DFT results

## NbCl5/hydroxylated m-HfO2(-111), OH density 2.3 nm⁻² terminal and 2.3 nm⁻² bridging, coverage 0.76 × 10¹⁴ cm⁻², molecular state
r2SCAN+rVV10 results
remark: a bond of the surface opens
adsorption-induced deformation energy of the surface: 2.50 eV
E_def(adsorbate): 1.78 eV
interaction energy between the deformed adsorbate and the deformed surface: -7.20 eV
Ec^nl contribution to E_ads: -0.66 eV
change in zero-point energy upon adsorption: 0.03 eV
highest normal-mode wavenumber of the adsorbate in the harmonic approximation: 390 cm-1

## atomic O adsorbed on TiN(111), with a full layer of F in the places of the next N, coverage of 1.08 × 10¹⁴ cm⁻²
r2SCAN+rVV10 results
remark: an idealized termination; a bond of the surface opens
adsorption-induced deformation energy of the surface: 2.52 eV
interaction energy between the deformed adsorbate and the deformed surface: -8.70 eV
Ec^nl contribution to E_ads: -0.14 eV
change in zero-point energy upon adsorption: 0.08 eV
highest normal-mode wavenumber of the adsorbate in the harmonic approximation: 588 cm-1

## adsorbed TaCl5 on the clean (001) surface of C54-TiSi2, coverage 0.64 × 10¹⁴ cm⁻², molecular state
r2SCAN+rVV10 results
remark: the thin slab distorts; the surface is metastable, as it has a lower form; at best metastable, as a reacted form is lower in r2SCAN+rVV10
adsorption-induced deformation energy of the surface: 0.52 eV
E_def(adsorbate): 3.66 eV
interaction energy between the deformed adsorbate and the deformed surface: -9.28 eV
Ec^nl contribution to E_ads: -0.70 eV
change in zero-point energy upon adsorption: 0.01 eV
highest normal-mode wavenumber of the adsorbate in the harmonic approximation: 350 cm-1

## GaEt3 adsorbed on bare anatase TiO2(101), coverage 0.86 × 10¹⁴ cm⁻², molecular state
r2SCAN+rVV10 results
adsorption-induced deformation energy of the surface: 0.21 eV
E_def(adsorbate): 0.34 eV
interaction energy between the deformed adsorbate and the deformed surface: -1.97 eV
Ec^nl contribution to E_ads: -0.62 eV

## imidazole adsorbed on bare β-Mo2N(001), coverage 0.69 per nm², intact
r2SCAN+rVV10 results
remark: the surface is metastable, as it has a lower form
adsorption-induced deformation energy of the surface: 0.60 eV
E_def(adsorbate): 1.97 eV
interaction energy between the deformed adsorbate and the deformed surface: -4.84 eV
Ec^nl contribution to E_ads: -0.54 eV

## CF3COOH adsorbed on Co(0001) precovered with 1 ML H in fcc hollows, coverage 1.19 × 10¹⁴ cm⁻², molecular state
r2SCAN+rVV10 results
remark: at best metastable, as a reacted form is lower in r2SCAN+rVV10
adsorption-induced deformation energy of the surface: 0.00 eV
E_def(adsorbate): 0.01 eV
interaction energy between the deformed adsorbate and the deformed surface: -0.39 eV
Ec^nl contribution to E_ads: -0.29 eV

## HCl on α-cristobalite SiO2 (101) with 4.9 OCH3 per square nanometre, coverage 0.61 × 10¹⁴ cm⁻², molecular state
r2SCAN+rVV10 results
adsorption-induced deformation energy of the surface: 0.06 eV
E_def(adsorbate): 0.03 eV
interaction energy between the deformed adsorbate and the deformed surface: -0.47 eV
Ec^nl contribution to E_ads: -0.10 eV
change in zero-point energy upon adsorption: 0.06 eV
highest normal-mode wavenumber of the adsorbate in the harmonic approximation: 2381 cm-1

## adsorption structure of NH3 on bare, non-hydroxylated m-ZrO2(001), coverage 0.93 × 10¹⁴ cm⁻², molecular state
r2SCAN+rVV10 results
remark: the surface is metastable, as it has a lower form
adsorption-induced deformation energy of the surface: 0.17 eV
E_def(adsorbate): 0.01 eV
interaction energy between the deformed adsorbate and the deformed surface: -1.69 eV
Ec^nl contribution to E_ads: -0.16 eV
change in zero-point energy upon adsorption: 0.12 eV
highest normal-mode wavenumber of the adsorbate in the harmonic approximation: 3542 cm-1